compound, space group, functional, volume [Å³ per atom]
orthorhombic Mg3AsN, Cmcm, r2SCAN, 15